Computed values

crystal  space group  case  theory  remark  result  experiment
BaPb4O5  P4/n  -  HSE06, of the electrons alone, at long wavelengths  -  birefringence Δn 0.115; RI 2.124  -
Ca3CdO4  I4/mmm  -  r2SCAN  -  calculated density 4.54 g/cm3; cohesion energy 5.07 eV atom⁻¹  -
tetragonal yttrium oxyfluoride  P4/nmm  -  a photodiode's simulation (drift-diffusion, with HSE06's gap and AMSET on r2SCAN's bands)  for evenly absorbed light, since the calculation absorbs none  photodiode 3 dB bandwidth 2.43 GHz; photodiode saturation current density 1505.6 A/cm²  -
MgCoB4  Cmmm  spin-orbit: if heavy  phonons alone in r2SCAN, at 300 K  -  ρ_ph(300 K) from r2SCAN with any SOC correction 20.90 μΩ cm; r2SCAN electron mean free path at 300 K, including any spin-orbit correction 18.6 nm  -
germanium monosulfide  Cmcm  -  r2SCAN+D4  -  theoretical E_P at the smallest direct gap 3.07 eV  -
niobium dioxide  I4/mmm  -  r2SCAN+rVV10  -  elastic shear modulus 36 GPa; modulus of elasticity in tension 100 GPa  NbO2 (tetragonal, I41/a): shear modulus = 97.19 GPa (296 K, Hill average from single-crystal constants, ultrasonic pulse)
ZnAlSbTe  Pmn21  wavelength: 248  HSE06 with independent particles  -  linear absorption coefficient at a wavelength of 248 nm from HSE06 hybrid-functional bands 152.20 per μm; independent-particle optical dielectric constant from the HSE06 band structure 8.20  -
Y2InTe4  P3m1  -  vdW-DF-cx  -  heat of formation -1.01 eV atom⁻¹  -
cristobalite-type boron arsenate  -  -  r2SCAN, from the elastic constants  -  polycrystalline longitudinal sound velocity 5.77 km s⁻¹; shear-wave speed in the polycrystal 3.60 km s⁻¹; Debye temperature θ_D calculated from elastic constants 524 K  -
ScZrFe4  F-43m  -  r2SCAN  -  B_0 131 GPa  -
KUS3  Pnma  -  r2SCAN with independent particles and HSE06's gap  -  polarization anisotropy of the absorption onset 0.05 eV; ion-clamped dielectric constant within the independent-particle approximation (IPA) 7.55; theoretical maximum solar cell efficiency for a film 30 nm thick 19.6 %; absorption coefficient at 589 nm 29.84 per μm  -
Zr2O3  Pnma  -  r2SCAN+rVV10  -  atomic volume 11.1 A^3/atom  -
LiCa2AlSi2  P21/m  -  r2SCAN  -  atomic volume 20.8 A^3/atom  -
Al2S3  Cc  -  DD-RSH-CAM  -  theoretical bandgap 4.79 eV  Al2S3 (wurtzite): band gap = 4.1 eV (298 K)
FeCo6Si3  P21/m  -  r2SCAN  -  magnetic moment 1.01 Bohr magnetons per atom  -
NiPtSe2Br2  P-3m1  temperature: 300, mass of: Ni, mass: 193.2  Boltzmann equation in r2SCAN+rVV10, with Ni's mass set to 193.2  without scattering by spins  phonon thermal conductivity along the b axis at T = 300 K from r²SCAN Boltzmann transport calculations with the mass of one atomic species modified 21.62 W m⁻¹ K⁻¹; κ_ph ∥ c (300 K, phonon BTE, DFT-r2SCAN, modified mass for one element) 0.57 W m⁻¹ K⁻¹  -